Computed values

With MS1, we obtain for cubic Mg₆TiO₈ in Fm3̄m (+1.5% strain along [001], no Poisson relaxation) an energy relative to the unstrained structure of 1.502 meV atom⁻¹ and a uniaxial tensile stress (negative in compression) of 3.491 GPa.
With PBEsol, we obtain for tetragonal Al₃NAs₂ in I4̄m2 (biaxial ε∥ = +4.5%, (001) plane) an energy relative to the unstrained structure of 29.14 meV atom⁻¹ and an average in-plane normal stress (+ tensile, − compressive) of 5.831 GPa.
Calculations on trigonal Ba₃Sc₂ZrO₉ in P3̄m1 (+4.5% biaxial (112̄0) strain at constant perpendicular cell length) with PBEsol (remark: doubtful: two programs disagree under PBEsol) yield an energy relative to the unstrained structure of 50.90 meV atom⁻¹.
With r2SCAN, we obtain for PbCO2Cl in C2/m (-2% biaxial strain in the (010) plane) an energy relative to the unstrained structure of 3.938 meV atom⁻¹ and an average in-plane normal stress (+ tensile, − compressive) of -2.022 GPa.
With r2SCAN+rVV10+SOC, we obtain for rhombohedral ordered Mg₀.₄Zn₀.₆S₀.₈Te₀.₂ in R3m (biaxial ε∥ = -0.75%, (0001) plane) an energy relative to the unstrained structure of 0.963 meV atom⁻¹ and an average in-plane normal stress (+ tensile, − compressive) of -0.936 GPa.
With PET-OMat-S (machine-learned potential), we obtain for RbLaIn2Cl6 in R3 (+1.6% biaxial strain in the (10-10) plane, other dimensions held) (remark: doubtful: it relaxed to a cell whose proportions differ from the given one's by over 8%) an energy relative to the unstrained structure of 1.284 meV atom⁻¹ and an average in-plane normal stress (+ tensile, − compressive) of 0.310 GPa.
With r2SCAN, we obtain for B-Ta₂O₅ (biaxial ε∥ = -1.5%, (001) plane) an energy relative to the unstrained structure of 5.052 meV atom⁻¹ and an average in-plane normal stress (+ tensile, − compressive) of -4.573 GPa.
Calculations on tetragonal Ga₂AlNP₂ in I4̄m2 (uniaxial strain ∥ [001]: -3%) with r2SCAN yield an energy relative to the unstrained structure of 5.247 meV atom⁻¹ and a uniaxial tensile stress (negative in compression) of -3.131 GPa.
With HSE06, we obtain for Ga2AlPSb2 in P3m1 (+2% biaxial strain in the (10-10) plane) an energy relative to the unstrained structure of 8.251 meV atom⁻¹ and an average in-plane normal stress (+ tensile, − compressive) of 2.461 GPa.
Calculations on hexagonal Mg₃BN₃ (biaxial ε∥ = +1.5%, (0001) plane) with r2SCAN+rVV10 yield an energy relative to the unstrained structure of 3.669 meV atom⁻¹ and an average in-plane normal stress (+ tensile, − compressive) of 3.297 GPa.
With r2SCAN, we obtain for tetragonal Cu₂HgSiSe₄ in I4̄2m (-4.5% biaxial (001) strain at constant perpendicular cell length) an energy relative to the unstrained structure of 47.43 meV atom⁻¹ and an average in-plane normal stress (+ tensile, − compressive) of -8.352 GPa.
Calculations on ZrIrZnIn in F-43m (+2% uniaxial strain along [110]) with HSE06 yield an energy relative to the unstrained structure of 1.207 meV atom⁻¹ and a uniaxial tensile stress (negative in compression) of 1.309 GPa.
With LDA, we obtain for trigonal Hf₂SnSe₆ in P3̄m1 (+1.5% biaxial (0001) strain at constant perpendicular cell length) an energy relative to the unstrained structure of 4.875 meV atom⁻¹ and an average in-plane normal stress (+ tensile, − compressive) of 2.121 GPa.
Calculations on monoclinic SbS₂ in C2/m (biaxial ε∥ = -1%, (001) plane) with rVV10 yield an energy relative to the unstrained structure of 1.301 meV atom⁻¹ and an average in-plane normal stress (+ tensile, − compressive) of -0.872 GPa.
Calculations on rhombohedral ordered CdSe₀.₆Te₀.₄ in R3m (uniaxial strain ∥ [0001]: -1.5%) with MACE-MPA-0 (machine-learned potential) yield an energy relative to the unstrained structure of 1.166 meV atom⁻¹ and a uniaxial tensile stress (negative in compression) of -0.754 GPa.
Calculations on orthorhombic MgSiN2 in Pna21 (+0.75% biaxial strain in the (100) plane) with PBEsol yield an energy relative to the unstrained structure of 1.284 meV atom⁻¹ and an average in-plane normal stress (+ tensile, − compressive) of 2.558 GPa.
Calculations on tetragonal HfZrN₂O in I4mm (uniaxial strain ∥ [110]: +1%) with r2SCAN yield an energy relative to the unstrained structure of 1.251 meV atom⁻¹ and a uniaxial tensile stress (negative in compression) of 2.416 GPa.
Calculations on tetragonal Ga₂At₃ in I4₁/amd (biaxial ε∥ = -0.75%, (110) plane) with r2SCAN yield an energy relative to the unstrained structure of 0.351 meV atom⁻¹ and an average in-plane normal stress (+ tensile, − compressive) of -0.205 GPa.
Calculations on ZnO (-2.25% biaxial (101̄0) strain at constant perpendicular cell length) with PBEsol yield an energy relative to the unstrained structure of 12.32 meV atom⁻¹ and an average in-plane normal stress (+ tensile, − compressive) of -7.774 GPa.
Calculations on tetragonal ordered MgS₀.₈Te₀.₂ in I4̄m2 (biaxial ε∥ = +1.5%, (001) plane) with LDA yield an energy relative to the unstrained structure of 1.007 meV atom⁻¹ and an average in-plane normal stress (+ tensile, − compressive) of 0.420 GPa.
Calculations on t-ZrO₂ (applied [100]–[001] shear of +1.5%) with PBEsol yield an energy relative to the unstrained structure of 0.262 meV atom⁻¹ and a shear component of the stress tensor of 0.505 GPa.
Calculations on trigonal Ta₂Nb₂CN in P3m1 (biaxial ε∥ = -2%, (0001) plane) with PET-MAD-S 1.6 (machine-learned potential) yield an energy relative to the unstrained structure of 13.52 meV atom⁻¹ and an average in-plane normal stress (+ tensile, − compressive) of -7.965 GPa.
Calculations on zinc-blende BeTe (applied [110]–[001] shear of +2.25%) with SCAN yield an energy relative to the unstrained structure of 1.856 meV atom⁻¹ and a shear component of the stress tensor of 1.187 GPa.
Calculations on Sc4La3BiO12 in P1 (+1% biaxial strain in the (001) plane) with PET-MAD-S 1.6 (machine-learned potential) yield an energy relative to the unstrained structure of 2.043 meV atom⁻¹ and an average in-plane normal stress (+ tensile, − compressive) of 2.304 GPa.
Calculations on trigonal ordered InP₀.₅As₀.₅ in P3m1 (biaxial ε∥ = -2.4%, (0001) plane) with PBEsol yield an energy relative to the unstrained structure of 12.88 meV atom⁻¹ and an average in-plane normal stress (+ tensile, − compressive) of -3.300 GPa.
With rVV10, we obtain for monoclinic ordered As₂Se₁.₅Te₁.₅ in Cm (biaxial ε∥ = -1%, (100) plane) an energy relative to the unstrained structure of 1.442 meV atom⁻¹ and an average in-plane normal stress (+ tensile, − compressive) of -0.871 GPa.
With OFR2, we obtain for ilmenite CdSnO3 in R-3 (+1.5% uniaxial strain along [11-20]) an energy relative to the unstrained structure of 1.511 meV atom⁻¹ and a uniaxial tensile stress (negative in compression) of 2.569 GPa.
With vdW-DF-C09, we obtain for monoclinic ScBiSb₂Se₂Te₄ in Pm (+1.5% biaxial (010) strain at constant perpendicular cell length) an energy relative to the unstrained structure of 3.737 meV atom⁻¹ and an average in-plane normal stress (+ tensile, − compressive) of 1.255 GPa.
Calculations on cubic MgTiIrGa in F4̄3m (uniaxial strain ∥ [111]: +2%) with r2SCAN yield an energy relative to the unstrained structure of 4.678 meV atom⁻¹ and a uniaxial tensile stress (negative in compression) of 5.044 GPa.
With SevenNet-0 (machine-learned potential), we obtain for trigonal BaLaAu₂Sn₂ in P3̄m1 (uniaxial strain ∥ [0001]: +1.5%) an energy relative to the unstrained structure of 0.504 meV atom⁻¹ and a uniaxial tensile stress (negative in compression) of 0.363 GPa.
Calculations on rock-salt MgSe in Fm-3m (+2.4% uniaxial strain along [001]) with LDA yield an energy relative to the unstrained structure of 3.843 meV atom⁻¹ and a uniaxial tensile stress (negative in compression) of 2.528 GPa.
With r2SCAN, we obtain for triclinic CdHg₅S₂Se₄ in P1 (biaxial ε∥ = +0.5%, (001) plane) an energy relative to the unstrained structure of 0.311 meV atom⁻¹ and an average in-plane normal stress (+ tensile, − compressive) of 0.351 GPa.